Relaxed structures from a DFT study of one H2 molecule in amorphous LaAlO3

They can include metastable forms, forms that only their symmetry keeps from distorting, and reference structures, such as a clean host or a free molecule. Many lattices were held, and may come from another functional. Learned potentials proposed many of the starting structures, and made any amorphous part.

A cell of the film with one added H2 (21 Al, 2 H, 21 La and 63 O atoms), relaxed in r2SCAN+rVV10:
107
Lattice="11.3335 0.2882 -0.0086 0.2871 11.6971 -0.0425 -0.0135 -0.0481 11.3917" pbc="T T T"
O 6.252 4.041 -0.002
Al 6.638 5.755 0.012
O 0.778 9.91 -0.021
Al 2.523 9.671 0.079
O 3.06 8.031 0.405
Al 10.687 9.24 0.417
Al 2.286 3.768 0.559
La 11.184 1.086 0.656
O 5.257 1.351 0.694
O 8.093 6.366 0.817
O 9.464 3.085 0.95
O 5.433 6.736 0.855
La 10.265 5.3 1.049
O 1.59 5.311 1.063
O 1.153 2.634 1.224
Al 5.396 3.031 1.186
O 3.212 10.842 1.17
O 3.757 3.543 1.459
Al 4.097 7.484 1.724
O 9.223 0.48 2.066
La 5.712 11.02 2.06
O 10.508 9.467 2.225
O 7.666 9.728 2.372
O 4.972 8.775 2.562
Al 9.141 10.616 2.646
O 6.307 3.053 2.691
La 7.183 7.518 2.718
Al 1.855 5.731 2.812
Al 2.469 10.739 2.767
O 0.895 0.216 2.898
O 3.398 6.558 3.014
La 2.503 2.062 3.143
La 8.717 2.641 3.087
O 0.458 6.725 3.133
O 9.349 4.998 3.184
H 11.362 3.423 3.417
Al 0.328 8.418 3.408
O 1.892 9.225 3.407
O 3.804 11.295 3.763
H 11.21 2.873 3.912
O 2.162 4.356 3.91
O 6.578 0.501 3.961
Al 6.007 2.147 4.184
O 9.02 10.653 4.451
O 4.368 2.366 4.625
O 5.9 6.998 4.619
O 8.902 7.48 4.605
Al 9.61 5.78 4.717
La 4.462 5.002 4.812
La 4.079 8.835 4.812
O 11.041 9.121 5.068
O 9.735 1.879 5.16
O 7.144 2.912 5.233
La 0.32 11.522 5.175
O 1.671 1.506 5.339
Al 9.273 9.081 5.271
Al 7.406 11.114 5.263
O 11.124 5.63 5.578
O 5.769 10.415 5.694
O 8.574 5.099 5.991
O 3.096 7.039 6.078
La 3.705 0.539 6.231
Al 8.352 2.14 6.218
La 1.351 3.657 6.163
O 7.91 9.454 6.351
O 2.428 10.512 6.478
O 7.47 0.6 6.647
La 7.313 6.861 6.596
O 3.411 4.088 6.665
La 0.729 7.22 6.693
O 5.398 5.631 7.048
Al 4.215 6.894 7.415
Al 6.354 9.768 7.395
O 11.077 11.855 7.429
O 5.211 8.373 7.453
O 9.535 7.133 7.747
O 8.997 2.542 7.825
La 10.049 4.823 7.869
O 0.902 5.399 8.141
O 5.673 11.308 8.124
O 0.429 2.482 8.225
Al 6.726 0.784 8.258
Al 10.42 1.596 8.356
O 3.291 1.79 8.363
La 4.575 4 8.627
La 1.414 10.431 8.618
O 6.186 2.376 8.708
O 0.993 8.218 8.726
O 3.709 6.548 9.048
O 7.247 9.233 8.974
Al 1.829 2.216 9.277
O 7.568 0.316 9.714
O 6.689 6.403 9.787
La 8.874 7.449 9.891
O 3.37 9.922 9.949
O 10.13 1.425 10.048
O 9.435 4.939 10.079
La 1.581 6.437 10.113
La 5.159 8.245 10.091
O 1.696 0.742 10.223
O 2.41 3.658 10.195
La 4.185 0.339 10.251
Al 7.694 10.4 10.297
La 8.199 2.699 10.372
O 9.162 9.697 11.023
O 6.132 10.254 11.165
O 10.838 7.505 11.332

A cell of the film with one added H2 (21 Al, 2 H, 21 La and 63 O atoms), relaxed in r2SCAN+rVV10:
107
Lattice="11.3335 0.2882 -0.0086 0.2871 11.6971 -0.0425 -0.0135 -0.0481 11.3917" pbc="T T T"
O 6.319 4.05 0.026
Al 6.706 5.764 0.032
O 0.824 9.889 -0.035
Al 2.571 9.667 0.051
O 3.13 8.03 0.381
Al 10.727 9.225 0.397
Al 2.257 3.716 0.518
La 11.194 1.057 0.627
O 5.357 1.336 0.647
O 8.17 6.354 0.83
O 9.465 3.057 0.919
O 5.552 6.797 0.902
O 1.601 5.276 1.028
La 10.316 5.257 1.032
O 3.256 10.843 1.142
O 1.113 2.625 1.243
Al 5.438 3.01 1.165
O 3.762 3.46 1.369
Al 4.151 7.494 1.718
La 5.752 11.023 2.033
O 9.269 0.467 2.057
O 10.544 9.453 2.205
O 7.699 9.736 2.351
O 4.992 8.791 2.576
Al 9.183 10.603 2.625
O 6.311 3.069 2.687
La 7.222 7.528 2.706
Al 2.505 10.726 2.737
Al 1.877 5.701 2.771
O 0.922 0.194 2.867
O 3.438 6.503 2.954
La 2.523 2.04 3.114
La 8.75 2.626 3.066
O 0.498 6.714 3.101
O 9.481 4.918 3.186
Al 0.372 8.404 3.384
O 1.94 9.206 3.372
O 3.833 11.297 3.737
O 6.627 0.51 3.931
O 2.155 4.317 3.865
Al 6.031 2.147 4.17
O 9.066 10.643 4.43
O 4.388 2.353 4.609
O 5.936 6.973 4.596
O 8.953 7.456 4.58
Al 9.674 5.758 4.697
La 4.483 5 4.782
La 4.115 8.855 4.803
O 11.085 9.107 5.044
O 9.779 1.918 5.134
La 0.326 11.535 5.136
O 7.159 2.919 5.219
Al 9.318 9.064 5.246
Al 7.45 11.116 5.231
O 1.685 1.499 5.287
O 11.177 5.646 5.574
O 5.816 10.423 5.662
O 8.63 5.074 5.963
O 3.144 7.033 6.025
La 1.353 3.634 6.118
La 3.729 0.531 6.202
Al 8.383 2.158 6.188
O 7.951 9.437 6.318
O 2.466 10.498 6.448
O 7.508 0.604 6.614
O 3.414 4.088 6.628
La 7.355 6.833 6.562
La 0.787 7.216 6.677
O 5.427 5.611 7.032
Al 4.261 6.899 7.364
O 5.267 8.367 7.401
Al 6.406 9.761 7.361
O 11.082 11.828 7.395
O 9.547 7.111 7.733
O 8.999 2.535 7.809
La 10.087 4.811 7.858
O 0.932 5.396 8.132
O 5.709 11.295 8.094
Al 6.756 0.781 8.225
O 0.434 2.442 8.163
Al 10.416 1.57 8.321
O 3.29 1.767 8.318
La 4.555 3.977 8.582
La 1.439 10.424 8.589
O 6.165 2.353 8.697
O 0.983 8.221 8.713
O 7.29 9.228 8.947
O 3.703 6.613 8.979
Al 1.818 2.17 9.23
O 7.608 0.31 9.673
O 6.717 6.41 9.806
La 8.913 7.439 9.876
O 3.408 9.922 9.917
O 10.156 1.419 10.019
O 9.456 4.926 10.057
La 1.595 6.441 10.097
La 5.203 8.254 10.056
La 4.226 0.341 10.217
O 1.714 0.708 10.195
O 2.347 3.599 10.156
Al 7.736 10.397 10.267
La 8.212 2.693 10.352
H 4.023 5.539 10.722
O 9.205 9.697 11.002
O 6.173 10.251 11.135
H 4.078 5.082 11.313
O 10.876 7.492 11.312

A cell of the film with one added H2 (21 Al, 2 H, 21 La and 63 O atoms), relaxed in r2SCAN+rVV10:
107
Lattice="11.3335 0.2882 -0.0086 0.2871 11.6971 -0.0425 -0.0135 -0.0481 11.3917" pbc="T T T"
O 6.215 4.056 0.014
O 10.831 7.566 -0.021
O 0.752 9.929 0.014
Al 6.607 5.767 0.083
Al 2.497 9.694 0.102
O 3.031 8.051 0.433
Al 10.665 9.252 0.45
Al 2.247 3.767 0.586
La 11.149 1.089 0.675
O 5.256 1.361 0.702
O 8.066 6.34 0.904
O 5.396 6.743 0.918
O 9.403 3.071 0.952
O 1.572 5.324 1.077
La 10.262 5.278 1.066
Al 5.374 3.038 1.207
O 3.185 10.861 1.198
O 1.078 2.671 1.271
O 3.722 3.524 1.478
Al 4.048 7.495 1.764
O 9.208 0.486 2.101
La 5.672 11.038 2.08
O 10.474 9.476 2.256
O 7.624 9.755 2.39
O 4.919 8.791 2.6
O 6.296 3.065 2.707
La 7.132 7.551 2.742
Al 9.109 10.624 2.67
Al 1.796 5.728 2.834
Al 2.434 10.749 2.789
O 0.861 0.229 2.915
O 3.339 6.556 3.044
La 8.721 2.644 3.117
O 0.409 6.732 3.148
La 2.465 2.069 3.161
O 9.47 4.914 3.225
Al 0.293 8.423 3.434
O 1.855 9.237 3.431
O 3.766 11.307 3.791
O 2.074 4.338 3.921
O 6.539 0.507 3.987
Al 5.988 2.162 4.2
O 8.985 10.65 4.475
O 4.345 2.39 4.631
O 5.859 6.987 4.632
O 8.884 7.469 4.597
Al 9.633 5.783 4.722
La 4.394 5.016 4.829
La 4.033 8.855 4.85
O 11.009 9.121 5.095
O 9.745 1.909 5.183
La 0.288 11.535 5.184
O 1.638 1.515 5.34
O 7.129 2.901 5.263
Al 9.241 9.07 5.283
Al 7.369 11.109 5.276
O 11.122 5.674 5.626
O 5.741 10.407 5.711
O 8.579 5.096 5.973
O 3.057 7.053 6.111
La 3.682 0.552 6.239
Al 8.344 2.123 6.23
La 1.28 3.646 6.177
O 7.876 9.423 6.362
O 2.416 10.514 6.49
La 7.286 6.825 6.585
O 7.454 0.585 6.664
O 3.344 4.077 6.673
La 0.702 7.242 6.741
O 5.339 5.624 7.054
Al 4.181 6.898 7.443
Al 6.335 9.747 7.415
O 11.051 11.858 7.447
O 5.189 8.363 7.479
O 8.951 2.529 7.848
O 9.481 7.124 7.777
La 10.023 4.829 7.905
H 7.351 4.351 8.137
O 5.646 11.282 8.138
O 0.87 5.414 8.187
Al 6.695 0.76 8.272
O 0.379 2.484 8.255
Al 10.377 1.59 8.38
O 3.22 1.777 8.362
La 4.501 3.982 8.629
La 1.405 10.451 8.634
H 7.311 4.892 8.672
O 6.064 2.304 8.756
O 0.959 8.244 8.775
O 7.228 9.235 9.001
O 3.684 6.548 9.079
Al 1.779 2.212 9.302
O 7.549 0.312 9.727
O 6.671 6.453 9.878
La 8.861 7.459 9.928
O 3.348 9.944 9.975
O 10.09 1.424 10.071
O 9.449 4.968 10.123
La 5.13 8.261 10.121
O 2.38 3.642 10.222
La 1.552 6.454 10.152
La 4.18 0.364 10.253
O 1.662 0.749 10.261
Al 7.67 10.402 10.322
La 8.152 2.688 10.4
O 9.136 9.706 11.059
O 6.106 10.266 11.188

A cell of the film with one added H2 (21 Al, 2 H, 21 La and 63 O atoms), relaxed in r2SCAN+rVV10:
107
Lattice="11.9052 0.3517 0.0342 0.347 11.219 -0.4251 0.0254 -0.4114 11.3609" pbc="T T T"
O 0.256 8.098 -0.184
O 7.043 8.826 -0.08
La 6.42 6.263 0.018
O 9.229 7.083 0.04
Al 7.541 3.061 0.082
O 2.889 9.811 0.118
O 1.724 1.307 0.301
La 2.401 7.321 0.447
La 1.103 3.637 0.575
Al 3.366 1.44 0.838
O 3.879 3.146 0.788
O 11.49 5.585 0.932
Al 8.486 8.446 0.868
O 7.745 4.554 0.972
La 5.09 9.926 1.074
O 9.268 9.967 1.191
O 7.247 2.171 1.568
O 10.354 0.959 1.849
O 2.498 5.218 1.915
La 9.57 5.865 2.026
O 4.531 7.965 2.139
O 7.736 7.464 2.181
La 11.644 9.83 2.24
Al 3.885 4.202 2.272
O 5.532 4.818 2.34
O 3.776 0.78 2.354
Al 6.951 3.713 2.555
O 1.734 8.08 2.702
O 0.322 2.903 2.756
O 10.775 7.709 3.038
O 6.226 11.08 2.991
Al 11.128 1.93 3.052
La 8.097 0.514 3.222
Al 3.326 8.043 3.47
Al 4.856 1.452 3.647
O 3.751 3.079 3.635
O 8.064 4.666 3.621
La 0.854 6 3.618
O 0.155 0.375 3.932
O 6.366 2.559 3.93
La 6.15 6.716 3.905
O 10.077 10.429 3.94
O 9.718 2.345 4.102
O 3.524 6.507 4.336
O 3.666 9.31 4.599
La 1.792 1.884 4.66
Al 9.23 3.91 4.738
O 7.232 8.476 4.883
La 9.543 8.465 4.9
O 10.519 5.05 5.057
O 1.444 4.378 5.191
O 4.253 1.002 5.276
La 5.762 10.163 5.404
Al 6.841 2.582 5.646
O 0.412 7.494 5.553
La 3.767 4.726 5.887
O 7.315 0.917 5.987
La 10.472 0.728 6.142
O 8.207 3.587 6.126
Al 11.854 4.503 6.159
O 5.91 6.073 6.216
O 11.854 2.785 6.427
La 2.147 9.163 6.543
O 5.543 3.026 6.724
O 0.755 -0.128 6.849
O 9.469 10.148 6.816
Al 4.352 1.764 6.887
O 2.767 2.455 6.871
Al 11.715 7.229 7.102
O 9.92 7.441 7.193
O 4.405 9.353 7.284
La 8.147 5.622 7.513
O 11.867 5.554 7.549
O 3.331 5.689 7.893
Al 9.247 8.899 8.002
O 4.96 0.595 8.056
O 9.817 1.633 8.234
La 5.122 7.218 8.191
O 0.589 7.893 8.272
O 7.571 8.411 8.297
La 7.498 1.165 8.383
La 1.217 1.642 8.374
Al 4.487 10.605 8.726
O 2.704 10.741 8.822
O 9.424 4.519 9.042
H 2.614 7.711 9.105
O 6.735 5.885 9.186
Al 10.033 2.935 9.388
O 3.398 3.17 9.486
Al 3.139 4.918 9.463
H 3.018 8.232 9.481
O 10.115 9.032 9.517
O 7.843 10.828 9.642
Al 7.045 9.278 9.735
O 5.302 9.371 9.723
Al 11.851 8.948 9.759
O 11.681 3.15 9.942
La 11.163 5.909 10.081
O 12.248 10.599 10.156
O 6.287 2.751 10.256
O 1.634 5.169 10.331
Al 4.606 2.399 10.454
O 4.242 5.939 10.48
Al 2.03 10.533 10.466
O 8.971 2.157 10.587
O 4.335 0.644 10.731
La 9.62 -0.062 11.168

A cell of the film with one added H2 (21 Al, 2 H, 21 La and 63 O atoms), relaxed in r2SCAN+rVV10:
107
Lattice="11.9052 0.3517 0.0342 0.347 11.219 -0.4251 0.0254 -0.4114 11.3609" pbc="T T T"
O 6.964 8.984 -0.121
O 9.174 7.188 0
O 12.04 8.443 -0.047
Al 7.465 3.209 0.067
La 6.213 6.375 0.057
O 2.924 9.756 0.094
O 1.77 1.27 0.3
La 2.355 7.339 0.346
La 1.049 3.595 0.53
Al 3.441 1.397 0.761
O 3.854 3.148 0.753
O 11.23 5.351 0.766
Al 8.425 8.567 0.779
O 7.64 4.699 0.954
O 9.283 10.057 1.085
La 5.139 9.781 1.382
O 7.221 2.281 1.536
O 4.446 7.535 1.664
O 10.35 1.068 1.764
O 2.421 5.176 1.883
La 9.501 5.988 1.977
O 7.634 7.652 2.126
La 11.652 9.857 2.148
O 3.91 0.748 2.27
Al 3.843 4.195 2.258
O 5.476 4.833 2.389
Al 6.92 3.783 2.556
O 1.865 8.129 2.719
O 0.36 2.923 2.751
Al 11.123 1.981 3.013
O 10.907 7.706 2.977
O 6.364 11.123 3.001
La 8.18 0.584 3.108
Al 3.519 7.794 3.204
Al 4.91 1.45 3.611
O 3.745 3.03 3.599
O 8.069 4.737 3.589
La 0.926 6.027 3.645
O 4.726 8.909 3.835
O 0.129 0.399 3.878
O 6.384 2.589 3.927
O 10.076 10.421 3.86
La 6.21 6.773 3.96
O 9.718 2.418 4.061
O 3.518 6.406 4.264
H 2.182 10.374 4.28
H 2.929 10.287 4.374
La 1.77 1.922 4.593
Al 9.231 3.983 4.715
La 9.762 8.422 4.931
O 10.535 5.101 5.058
O 7.466 8.294 5.084
O 4.28 0.883 5.191
O 1.448 4.363 5.184
La 6.052 10.13 5.37
Al 6.892 2.581 5.624
O 0.397 7.477 5.658
La 3.795 4.685 5.874
O 7.415 0.939 6.01
La 10.349 0.757 6.124
O 8.194 3.661 6.094
Al 11.852 4.497 6.149
O 5.835 6.056 6.246
O 11.827 2.777 6.41
O 5.556 2.945 6.699
O 9.7 10.018 6.723
Al 4.351 1.675 6.766
O 2.781 2.389 6.791
La 1.948 9.163 6.77
O 0.607 -0.159 6.923
O 4.261 9.379 7.033
Al 11.747 7.159 7.208
O 9.966 7.365 7.335
La 8.046 5.734 7.505
O 11.929 5.481 7.581
O 3.176 5.744 7.777
O 4.972 0.546 7.95
Al 9.283 8.9 7.985
O 9.686 1.59 8.239
La 4.996 7.26 8.171
O 7.587 8.502 8.238
La 1.195 1.656 8.326
O 0.612 7.825 8.417
La 7.328 1.388 8.461
Al 4.438 10.622 8.602
O 2.657 10.672 8.785
O 9.377 4.523 8.937
O 6.652 6.028 9.202
Al 9.973 2.943 9.316
Al 2.967 4.969 9.345
O 3.29 3.231 9.42
O 10.092 9.122 9.514
O 5.262 9.369 9.497
O 7.804 10.926 9.567
Al 6.992 9.374 9.656
O 11.626 3.047 9.87
Al 11.794 8.936 9.855
La 11.044 5.887 10.046
O 6.191 2.897 10.244
O 0.354 10.218 10.191
O 1.507 5.153 10.304
O 4.096 6.014 10.284
Al 4.51 2.496 10.4
O 8.858 2.273 10.536
Al 2.058 10.491 10.473
O 4.304 0.72 10.564
La 9.614 0.061 11.056

A cell of the film with one added H2 (21 Al, 2 H, 21 La and 63 O atoms), relaxed in r2SCAN+rVV10:
107
Lattice="11.9052 0.3517 0.0342 0.347 11.219 -0.4251 0.0254 -0.4114 11.3609" pbc="T T T"
O 6.947 8.958 -0.086
O 9.179 7.187 0.041
O 12.058 8.472 -0.024
Al 7.463 3.201 0.084
La 6.201 6.376 0.098
O 2.915 9.765 0.129
O 1.772 1.278 0.314
La 2.352 7.342 0.385
La 1.094 3.614 0.574
Al 3.437 1.384 0.798
O 3.872 3.134 0.797
Al 8.407 8.557 0.819
O 11.371 5.496 0.907
O 7.615 4.699 0.965
O 9.239 10.05 1.143
H 10.237 3.63 1.391
La 5.125 9.78 1.431
O 7.284 2.276 1.571
H 9.614 3.28 1.621
O 4.435 7.54 1.718
O 10.409 0.949 1.848
O 2.452 5.175 1.926
La 9.497 6.003 2.017
O 7.615 7.634 2.158
La 11.667 9.847 2.219
O 3.906 0.746 2.311
Al 3.861 4.181 2.305
O 5.489 4.823 2.442
Al 6.934 3.772 2.588
O 0.418 2.858 2.782
O 1.847 8.127 2.772
O 10.877 7.706 3.043
O 6.352 11.119 3.047
Al 11.17 1.926 3.063
La 8.181 0.56 3.183
Al 3.499 7.798 3.254
O 3.756 3.022 3.648
O 8.098 4.708 3.612
Al 4.902 1.446 3.656
La 0.903 6.001 3.66
O 4.673 8.938 3.885
O 10.082 10.417 3.924
O 0.173 0.357 3.952
O 6.391 2.575 3.957
La 6.194 6.771 4.001
O 9.763 2.384 4.11
O 3.522 6.412 4.314
La 1.788 1.886 4.662
Al 9.258 3.957 4.744
La 9.748 8.423 4.988
O 10.556 5.082 5.086
O 7.449 8.311 5.099
O 4.252 0.883 5.236
O 1.457 4.359 5.216
La 6.018 10.128 5.403
Al 6.901 2.577 5.657
O 0.396 7.466 5.686
La 3.796 4.677 5.901
O 7.42 0.93 6.033
O 8.212 3.65 6.123
La 10.392 0.746 6.164
Al 11.869 4.495 6.19
O 5.852 6.045 6.274
O 11.845 2.777 6.467
O 5.564 2.938 6.729
Al 4.356 1.675 6.815
La 1.969 9.149 6.767
O 9.697 10.03 6.787
O 0.698 -0.145 6.895
O 2.791 2.397 6.862
O 4.267 9.364 7.07
Al 11.752 7.16 7.241
O 9.97 7.366 7.377
O 11.933 5.483 7.623
La 8.06 5.713 7.556
O 3.192 5.731 7.81
O 4.98 0.535 7.989
Al 9.283 8.895 8.038
La 5.008 7.246 8.202
O 9.732 1.602 8.265
O 7.591 8.477 8.283
La 1.198 1.655 8.382
O 0.623 7.84 8.435
La 7.365 1.343 8.484
Al 4.439 10.611 8.637
O 2.659 10.669 8.81
O 9.389 4.529 9.008
O 6.652 6.001 9.239
Al 9.983 2.942 9.364
Al 2.981 4.967 9.381
O 3.285 3.226 9.482
O 5.26 9.355 9.527
O 10.096 9.113 9.565
O 7.808 10.901 9.61
Al 6.986 9.354 9.694
Al 11.807 8.953 9.872
O 11.623 3.078 9.957
La 11.07 5.895 10.109
O 12.254 10.598 10.218
O 6.195 2.856 10.259
O 1.52 5.165 10.329
O 4.098 6.021 10.322
Al 4.516 2.474 10.434
O 8.85 2.241 10.55
Al 2.053 10.495 10.496
O 4.304 0.702 10.604
La 9.603 0.031 11.134

A cell of the film with one added H2 (21 Al, 2 H, 21 La and 63 O atoms), relaxed in r2SCAN+rVV10:
107
Lattice="11.9052 0.3517 0.0342 0.347 11.219 -0.4251 0.0254 -0.4114 11.3609" pbc="T T T"
O 6.966 8.925 -0.07
H 11.152 2.5 0
O 12.062 8.436 0.014
Al 7.527 3.167 0.088
La 6.238 6.334 0.11
O 9.196 7.152 0.057
O 2.928 9.757 0.158
O 1.806 1.28 0.313
La 2.376 7.346 0.403
La 1.132 3.621 0.581
H 11.21 2.142 0.662
Al 3.472 1.382 0.794
O 3.908 3.129 0.801
O 11.279 5.325 0.816
Al 8.421 8.511 0.842
O 7.682 4.653 0.983
O 9.242 10.004 1.185
La 5.148 9.762 1.438
O 7.332 2.23 1.567
O 4.46 7.519 1.737
O 2.467 5.155 1.946
O 10.356 0.891 1.969
La 9.537 5.946 2.023
O 7.628 7.579 2.17
La 11.677 9.821 2.244
O 3.933 0.736 2.306
Al 3.892 4.17 2.314
O 5.529 4.796 2.43
Al 6.976 3.736 2.582
O 0.386 2.847 2.788
O 1.875 8.119 2.795
Al 11.162 1.908 3.123
O 10.912 7.659 3.056
O 6.356 11.088 3.058
La 8.191 0.534 3.244
Al 3.526 7.782 3.271
O 8.123 4.681 3.621
Al 4.92 1.424 3.661
O 3.779 3.01 3.654
La 0.946 6.008 3.711
O 4.7 8.912 3.908
O 0.195 0.348 3.989
O 6.414 2.549 3.954
La 6.219 6.741 4.003
O 10.11 10.373 3.958
O 9.768 2.372 4.164
O 3.539 6.387 4.322
La 1.807 1.888 4.665
Al 9.27 3.95 4.777
La 9.768 8.386 5.008
O 10.567 5.076 5.12
O 7.471 8.278 5.115
O 4.264 0.86 5.238
O 1.476 4.348 5.236
La 6.032 10.1 5.42
Al 6.915 2.564 5.659
O 0.418 7.469 5.714
La 3.818 4.669 5.933
O 7.422 0.911 6.026
O 8.202 3.654 6.137
La 10.438 0.71 6.18
Al 11.886 4.483 6.211
O 5.85 6.04 6.294
O 11.877 2.763 6.471
O 5.579 2.923 6.729
Al 4.377 1.656 6.811
La 1.994 9.138 6.809
O 9.707 10.015 6.806
O 0.734 -0.157 6.921
O 2.823 2.401 6.856
O 4.29 9.353 7.097
Al 11.769 7.163 7.268
O 9.988 7.36 7.404
La 8.052 5.723 7.547
O 11.96 5.486 7.631
O 3.196 5.736 7.834
O 4.986 0.523 7.995
Al 9.296 8.888 8.061
O 9.706 1.616 8.21
La 5.016 7.243 8.233
O 7.599 8.476 8.297
La 1.255 1.659 8.383
La 7.381 1.321 8.483
O 0.625 7.843 8.472
Al 4.454 10.607 8.665
O 2.669 10.639 8.844
O 9.358 4.528 8.982
Al 9.992 2.951 9.298
O 6.662 5.998 9.253
Al 2.997 4.969 9.405
O 3.321 3.231 9.491
O 10.097 9.11 9.596
O 5.27 9.35 9.563
O 7.808 10.892 9.64
Al 6.997 9.338 9.718
O 11.662 3.179 9.781
Al 11.805 8.936 9.922
La 11.072 5.853 10.084
O 6.24 2.85 10.277
O 4.12 6.017 10.343
O 12.249 10.577 10.305
Al 4.556 2.477 10.441
O 1.542 5.164 10.365
O 8.907 2.225 10.53
Al 2.057 10.483 10.528
O 4.33 0.705 10.596
La 9.562 -0.007 11.207

A cell of the film with one added H2 (21 Al, 2 H, 21 La and 63 O atoms), relaxed in r2SCAN+rVV10:
107
Lattice="12.098 -0.072 0.1081 -0.0784 11.0213 -0.0475 0.1038 -0.0461 11.2442" pbc="T T T"
O 0.082 4.034 0.071
O 2.624 10.63 0.051
La 1.328 6.095 0.191
O 8.597 4.909 0.302
La 2.688 2.012 0.43
O 3.377 4.546 0.486
O 6.422 9.011 0.459
La 9.475 7.269 0.851
Al 4.59 5.728 1.081
O 8.624 0 1.162
O 6.45 2.141 1.191
La 0.299 10.069 1.304
La 4.184 9.491 1.482
Al 7.364 9.768 1.689
O 3.527 6.923 1.819
La 11.605 3.201 2.134
O 1.098 1.665 2.17
La 7.608 3.84 2.202
O 3.992 1.18 2.338
O 5.683 5.226 2.36
Al 5.708 1.343 2.542
O 11.351 8.008 2.475
O 6.112 10.661 2.525
O 0.649 5.403 2.576
O 8.088 8.48 2.639
Al 9.336 0.602 2.729
O 10.749 10.769 2.837
O 9.441 2.343 2.899
O 2.185 9.791 2.86
O 10.04 5.624 3.018
Al 11.604 6.504 3.316
La 2.78 5.385 3.698
La 6.468 6.927 3.916
O 4.625 8.746 3.889
O 6.428 2.061 3.987
Al 2.892 8.769 4.094
O 8.472 0.052 4.181
La 2.311 1.002 4.161
O 7.767 4.569 4.436
O 1.843 7.404 4.362
La 9.849 9.102 4.382
Al 9.26 5.459 4.608
O 2.768 3.284 4.659
O 4.661 5.671 5.107
O 11.539 6.984 5.07
La 5.893 10.486 5.074
O 8.754 7.044 5.161
La 8.729 2.211 5.381
Al 0.765 8.322 5.529
O 4.32 0.974 5.643
La 5.026 3.249 5.573
O 10.343 4.504 5.638
O 2.322 9.489 5.614
O 11.717 9.584 5.748
O 0.666 1.288 5.944
O 6.287 7.625 6.061
Al 11.423 5.721 6.341
O 1.041 5.294 6.367
Al 5.087 6.498 6.617
Al 11.645 0.055 6.749
O 9.904 0.508 6.67
O 7.164 2.691 7.026
O 4.59 9.655 6.971
Al 3.014 8.826 7.133
O 7.304 10.283 7.143
La 1.326 3.105 7.151
O 1.179 7.848 7.206
O 3.542 7.049 7.263
O 3.628 3.148 7.518
O 5.832 5.176 7.532
Al 1.931 6.297 7.538
La 8.227 7.25 7.61
Al 8.919 10.589 7.847
O 10.884 6.282 7.891
O 9.628 8.989 7.909
Al 7.116 4.077 8.048
Al 5.934 9.63 8.081
La 3.669 0.785 8.243
O 11.798 10.832 8.438
O 11.498 2.673 8.631
O 8.43 5.063 8.629
O 2.512 9.657 8.585
O 6.213 8.063 8.708
O 1.974 5.435 9.041
La 11.627 8.383 9.092
O 5.483 10.844 9.231
O 1.729 1.705 9.411
La 4.227 4.383 9.402
Al 12.096 1.246 9.521
O 8.849 0.206 9.551
La 10.673 4.584 9.639
O 6.662 3.795 9.747
O 4.476 2.163 10.033
Al 2.761 9.166 10.215
La 6.747 1.439 10.258
Al 7.498 5.365 10.337
O 7.93 7.101 10.297
Al 6.074 7.8 10.441
O 4.234 8.281 10.59
H 9.488 2.282 10.702
O 11.296 6.511 10.727
O 1.309 8.352 10.786
O 5.76 6.017 10.908
Al 9.772 10.817 10.901
H 9.095 2.876 10.971
O 11.292 0.837 11.071
O 10.452 9.226 11.084

A cell of the film with one added H2 (21 Al, 2 H, 21 La and 63 O atoms), relaxed in r2SCAN+rVV10:
107
Lattice="12.098 -0.072 0.1081 -0.0784 11.0213 -0.0475 0.1038 -0.0461 11.2442" pbc="T T T"
O 0.115 4.021 -0.014
O 2.633 10.605 0.051
O 8.641 4.769 0.226
La 1.318 6.066 0.181
La 2.719 1.987 0.444
O 3.379 4.526 0.504
O 6.423 8.977 0.471
La 9.48 7.262 0.854
Al 4.597 5.713 1.077
O 8.612 -0.004 1.169
O 6.431 2.133 1.194
La 0.308 10.043 1.316
La 4.19 9.47 1.483
Al 7.368 9.749 1.688
O 3.543 6.901 1.84
La 11.571 3.09 1.99
O 1.101 1.616 2.161
La 7.628 3.823 2.19
O 5.734 5.23 2.321
O 3.998 1.151 2.362
O 11.358 7.98 2.474
O 6.118 10.641 2.528
Al 5.716 1.323 2.552
O 0.603 5.341 2.553
O 8.107 8.471 2.636
Al 9.326 0.577 2.739
O 10.752 10.762 2.844
O 9.424 2.317 2.892
O 2.184 9.749 2.861
O 9.994 5.625 3.019
Al 11.583 6.462 3.308
La 2.736 5.324 3.675
La 6.45 6.918 3.897
O 4.63 8.726 3.885
O 6.441 2.042 3.991
Al 2.896 8.71 4.082
O 8.475 0.029 4.198
La 2.329 0.955 4.184
O 7.735 4.575 4.431
O 1.834 7.355 4.355
La 9.861 9.089 4.394
Al 9.219 5.472 4.615
H 11.828 2.438 4.69
O 2.762 3.242 4.669
H 11.495 3.117 4.758
O 4.633 5.645 5.07
O 11.527 6.965 5.063
La 5.899 10.455 5.083
O 8.733 7.066 5.161
La 8.719 2.192 5.377
Al 0.769 8.289 5.529
O 4.331 0.943 5.636
La 5.021 3.225 5.566
O 2.336 9.435 5.604
O 10.269 4.544 5.69
O 11.72 9.55 5.791
O 0.827 1.152 6.106
O 6.265 7.6 6.06
O 1.005 5.274 6.373
Al 11.394 5.73 6.361
Al 5.065 6.461 6.581
O 9.945 0.502 6.681
Al 11.676 0.006 6.824
O 7.157 2.674 7.006
O 4.596 9.64 6.993
Al 3.022 8.802 7.134
La 1.334 3.093 7.184
O 3.535 7.024 7.249
O 1.167 7.822 7.211
O 7.31 10.295 7.155
O 3.632 3.119 7.522
O 5.802 5.144 7.504
Al 1.922 6.274 7.53
La 8.224 7.248 7.601
O 10.859 6.293 7.91
O 9.616 8.991 7.937
Al 8.931 10.601 7.861
Al 7.099 4.064 8.018
Al 5.944 9.634 8.1
La 3.647 0.763 8.247
O 11.75 10.815 8.531
O 11.485 2.666 8.614
O 8.403 5.059 8.601
O 2.503 9.626 8.585
O 6.259 8.076 8.732
O 1.985 5.411 9.029
La 11.621 8.37 9.108
O 5.476 10.843 9.247
O 1.714 1.693 9.442
La 4.223 4.367 9.402
O 8.851 0.247 9.558
Al 12.072 1.272 9.558
La 10.637 4.562 9.636
O 6.65 3.768 9.714
O 4.469 2.147 10.034
Al 2.763 9.137 10.216
La 6.747 1.438 10.26
Al 7.508 5.312 10.324
O 7.94 7.048 10.342
Al 6.082 7.767 10.45
O 4.237 8.25 10.588
O 11.283 6.495 10.735
O 1.31 8.329 10.792
O 5.755 5.982 10.886
Al 9.772 10.857 10.913
O 11.235 0.949 11.122
O 10.466 9.264 11.102
